Simulation summary

| formula | system | method | remark | result |
|---|---|---|---|---|
| the reaction Al(N(CH3)2)3* → Al(N(CH3)2)2* + N(CH3)2* on Al/Sc-terminated Al3Sc(111) precovered with 15.3 Al per nm² | 2.03 nm² cell | harmonic transition-state theory on optB88-vdW//rev-vdW-DF2 | the same calculation in rev-vdW-DF2 missed its lab check on clean surfaces' barriers; the surface itself rearranges; the layer rearranges into a higher form than its reference, and a lower one may exist; may be too fast, as any rise to the separated fragments isn't counted | log10 of the forward rate constant in s⁻¹ (200 °C) 4.3; log10 of the forward rate constant in s⁻¹ (300 °C) 5.9; log10 of the forward rate constant in s⁻¹ (400 °C) 7.0; log10 of the reaction probability per collision from the gas (300 °C) 0.0 |
| reaction Hf(MeCp)2(NH2)* → Hf(MeCp)2(NH)* + H* on Hf/N-terminated HfN(100) | - | harmonic transition-state theory on optB88-vdW//rev-vdW-DF2 | the same calculation in rev-vdW-DF2 missed its lab check on barriers | log10 of the forward rate constant in s⁻¹ (200 °C) 0.5; log10 of the forward rate constant in s⁻¹ (300 °C) 2.7; log10 of the forward rate constant in s⁻¹ (400 °C) 4.3 |
| surface step Ru(chd)(CO)3* → Ru(CO)3* + chd* on the Ru(10-15) surface | chd: 1,3-cyclohexadiene | harmonic transition-state theory on optB88-vdW//rev-vdW-DF2 | the same calculation in rev-vdW-DF2 missed its lab check on barriers; the barrier may be far too high, as the path may not begin at the reactant's lowest pose; it probably has a faster way to split; DFT didn't follow the whole path | log10 of the forward rate constant in s⁻¹ (200 °C) -0.2; log10 of the forward rate constant in s⁻¹ (300 °C) 2.0; log10 of the forward rate constant in s⁻¹ (400 °C) 3.5 |
| Ru(PF3)_ads → Ru_ads + PF3_ads step on the Al/Ru-terminated RuAl(110) surface | - | harmonic transition-state theory on optB88-vdW//rev-vdW-DF2 | the same calculation in rev-vdW-DF2 missed its lab check on barriers | log10 of the forward rate constant in s⁻¹ (200 °C) 9.1; log10 of the forward rate constant in s⁻¹ (300 °C) 9.6; log10 of the forward rate constant in s⁻¹ (400 °C) 10.0; log10 of the backward rate constant in s⁻¹ (300 °C, per site at unit coverages) 5.0 |
| reaction CoCp2* → Co(cyclo[CCHCHCHCH])(Cp)* + H* on Co/Si-terminated CoSi(100) precovered with 2.6 N(CH3)2 per nm² | 1.56 nm² cell | harmonic transition-state theory on RPBE//rev-vdW-DF2 | may be too fast, as any rise to the separated fragments isn't counted; the reactant is unbound in this method, so this means little | log10 of the forward rate constant in s⁻¹ (200 °C) 7.7; log10 of the forward rate constant in s⁻¹ (300 °C) 8.5; log10 of the forward rate constant in s⁻¹ (400 °C) 9.1 |
| the reaction NiCl2* → NiCl* + Cl* on Ni-terminated δ-Ni2Si(100) (axes b < a < c) precovered with 7.6 CH3 per nm² | 1.05 nm² cell | harmonic transition-state theory on optB88-vdW//rev-vdW-DF2 | the same calculation in rev-vdW-DF2 missed its lab check on clean surfaces' barriers; the saddle has no imaginary mode on a rigid slab; the layer rearranges into a higher form than its reference, and a lower one may exist; the search may have missed a lower arrangement of the layer | log10 of the forward rate constant in s⁻¹ (200 °C) 8.7; log10 of the forward rate constant in s⁻¹ (300 °C) 9.4; log10 of the forward rate constant in s⁻¹ (400 °C) 9.8; log10 of the reaction probability per collision from the gas (300 °C, if the layer doesn't block it) 0.0 |
| H transfer to the surface, Mo((CH3)3CN)2(N(CH3)2)2* → Mo((CH3)3CN)2(CH3NCH2)(N(CH3)2)* + H*, on the (110) surface of molybdenum carrying 4.6 preadsorbed CO per nm² | 1.75 nm² cell | harmonic transition-state theory on optB88-vdW//rev-vdW-DF2 | the same calculation in rev-vdW-DF2 missed its lab check on clean surfaces' barriers; may be too fast, as any rise to the separated fragments isn't counted | log10 of the forward rate constant in s⁻¹ (200 °C) 9.3; log10 of the forward rate constant in s⁻¹ (300 °C) 10.0; log10 of the forward rate constant in s⁻¹ (400 °C) 10.5 |
| surface reaction MoOI_ads → MoI_ads + O_ads on tetragonal MoSi2(110) terminated by both Mo and Si atoms | - | harmonic transition-state theory on RPBE//rev-vdW-DF2 | the saddle has no imaginary mode on a rigid slab | log10 of the forward rate constant in s⁻¹ (200 °C) -0.4; log10 of the forward rate constant in s⁻¹ (300 °C) 1.8; log10 of the forward rate constant in s⁻¹ (400 °C) 3.4; log10 of the backward rate constant in s⁻¹ (300 °C, per site at unit coverages) 9.1 |
| elementary step TaF5* → TaF4* + F* on the Si-terminated (10-12) surface of TaSi2 at a preadsorbed Si coverage of 11.8 nm⁻² | 1.53 nm² cell | harmonic transition-state theory on r2SCAN+rVV10//rev-vdW-DF2 | the same calculation in rev-vdW-DF2 missed its lab check on clean surfaces' barriers; may be too fast, as any rise to the separated fragments isn't counted | log10 of the forward rate constant in s⁻¹ (200 °C) 11.3; log10 of the forward rate constant in s⁻¹ (300 °C) 11.4; log10 of the forward rate constant in s⁻¹ (400 °C) 11.4; log10 of the reaction probability per collision from the gas (300 °C) 0.0 |
| reaction Cu(CH3CH(CH2)CH3)* + H* → Cu* + CH3CH(CH3)CH3* on Al/Cu-terminated η2-CuAl(001) (axes b < c < a) | - | harmonic transition-state theory on optB88-vdW//rev-vdW-DF2 | the same calculation in rev-vdW-DF2 missed its lab check on barriers; a lower minimum lies just before the saddle | log10 of the forward rate constant in s⁻¹ (200 °C, per site at unit coverages) 0.2; log10 of the forward rate constant in s⁻¹ (300 °C, per site at unit coverages) 2.5; log10 of the forward rate constant in s⁻¹ (400 °C, per site at unit coverages) 4.1 |
| the reaction AlCpCl* → AlCl* + (Cp)* on Al-terminated D023-ZrAl3(110) | - | harmonic transition-state theory on r2SCAN+rVV10//rev-vdW-DF2 | the same calculation in rev-vdW-DF2 missed its lab check on barriers | log10 of the forward rate constant in s⁻¹ (200 °C) 8.9; log10 of the forward rate constant in s⁻¹ (300 °C) 9.5; log10 of the forward rate constant in s⁻¹ (400 °C) 9.9; log10 of the backward rate constant in s⁻¹ (300 °C, per site at unit coverages) 10.7 |
| the reaction Rh(CH2CHCHCH2)(Cp)* → Rh(cyclo[CCHCHCHCH])(CH2CHCHCH2)* + H* on Rh(111) precovered with 12.7 H per nm² | 1.57 nm² cell | harmonic transition-state theory on r2SCAN+rVV10//rev-vdW-DF2 | the same calculation in rev-vdW-DF2 missed its lab check on clean surfaces' barriers; an adsorbate's ring lies on the surface, and has nearly left its metal; an adsorbed state may be short-lived; the barrier may be too high, as the path starts above the reactants' lowest state; the slab's lower magnetic state isn't used; may be too fast, as any rise to the separated fragments isn't counted | log10 of the forward rate constant in s⁻¹ (200 °C) -1.0; log10 of the forward rate constant in s⁻¹ (300 °C) 1.7; log10 of the forward rate constant in s⁻¹ (400 °C) 3.6 |